{"compound": "amorphous HfO2 with 6.7 OH per nm²", "system": "Hf(NO3)4 adsorbed on a full inhibitor layer of (dimethylamino)trimethylsilane (bound by SiMe3(NMe2) + H* → SiC3H9* + C2H7N; 2.5 per nm²), less one molecule per cell,, 1.19 nm² cell", "method": "rev-vdW-DF2//r2SCAN+rVV10", "remark": "not checked against measurements; one patch of a glass that a learned potential made", "adsorption energy for molecular (undissociated) adsorption, negative if favourable [eV]": -1.65}
{"compound": "bare Cu(111)", "system": "RuO4 adsorbed on a full inhibitor layer of butyl(dimethylamino)dimethylsilane (bound by SiMe2(nBu)(NMe2) → SiC8H20N* + ½ H2; 1.3 per nm²), 1.48 nm² cell", "method": "r2SCAN+rVV10", "remark": "not checked against measurements", "adsorption energy for molecular (undissociated) adsorption, negative if favourable [eV]": -4.08}